DFT results

We ran r2SCAN+rVV10 on the band of the scissor of OH2 bonded to Mg (one mode per cell) at the reacting site before the step Mg-O-H* + HfCl4 → Mg-O-HfCl3* + HCl (earlier: MgCp2 binds at O-H and loses Cp as CpH, then H2O replaces the grafted group's Cp with OH, releasing CpH) on α-cristobalite SiO2(101) surface with 4.9 single silanol groups per nm² (1.6 nm² per periodic cell) (remark: such values missed their lab check in r2SCAN+rVV10; other bonds also changed, which the equation doesn't show) and found that its vibrational frequency in the harmonic approximation is 1624 cm⁻¹ and its harmonic wavenumber ν̃ of the deuterated analogue (D instead of H) is 1188 cm⁻¹.
When the band of the antisymmetric N-H stretch of weakly hydrogen-bonded NH2 bonded to Si (3 modes per cell) at the reacting site before the step N-H* + SiPh(OMe)3 → N-SiPh(OMe)2* + MeOH on (0001) face of beta-Si3N4 carrying 6.0 NH2 sites and 6.0 NH sites per nm² (1.5 nm² per periodic cell) is calculated with rev-vdW-DF2 (remark: such values missed their lab check in r2SCAN+rVV10), the intensity-weighted centroid of the harmonic frequencies is 3491 cm⁻¹.
We ran r2SCAN+rVV10 on the band of the Mo-Cl stretch of Cl bonded to Mo (the lower in wavenumber of 2 such; one mode per cell) at the reacting site after the step O-MoCl4* + H2O → O-MoCl3(OH)* + HCl (earlier: MoCl5 binds at O-H and loses Cl as HCl) on hydroxylated α-Al2O3(0001) slab bearing 15.3 bridging OH per square nanometer of surface (1.4 nm² per periodic cell) (remark: such values missed their lab check in r2SCAN+rVV10; the product may have lower forms; less sure, as it couples to atoms that were held) and found that its vibrational frequency in the harmonic approximation is 308 cm⁻¹ and its harmonic wavenumber ν̃ of the deuterated analogue (D instead of H) is 307 cm⁻¹.
When the band of the torsion of OH bonded to Hf (mixed with the motion of the slab's own bonds; one mode per cell) at the reacting site before the step O-H* + TiCl4 → O-TiCl3* + HCl on HfO2(-111) (monoclinic, hydroxylated, terminal OH 2.3/nm², bridging OH 2.3/nm²) (1.3 nm² per periodic cell) is calculated with r2SCAN+rVV10 (remark: such values missed their lab check in r2SCAN+rVV10; less sure, as it couples to atoms that were held), the vibrational frequency in the harmonic approximation is 552 cm⁻¹.
When the band of the bend of OH bonded to In and Zn (the lower in wavenumber of 2 such; one mode per cell) at the reacting site before the step O-H* + O-SiH2(NEt2)* → (O)2SiH2* + HNEt2 (earlier: SiH2(NEt2)2 binds at O-H and loses NEt2 as HNEt2) on amorphous InGaZnO4 surface model (OH coverage = 6.9 nm⁻²) (1.2 nm² per periodic cell) is calculated with r2SCAN+rVV10 (remark: such values missed their lab check in r2SCAN+rVV10; one small patch, and a learned potential made the glass; less sure, as it couples to atoms that were held), the vibrational frequency in the harmonic approximation is 610 cm⁻¹.
We ran r2SCAN+rVV10 on the band of the C-C stretch of CH3 bonded to C (mixed with the rock of CH3 bonded to C; the highest in wavenumber of 3 such; 3 modes per cell) at the reacting site after the step Hf(NEtMe)4 → Hf(NEtMe)3* + NEtMe* on bare buckled-dimer Si(100)-p(2×2) surface (1.2 nm² per periodic cell) (remark: the product may have lower forms) and found that its intensity-weighted centroid of the harmonic frequencies is 1058 cm⁻¹.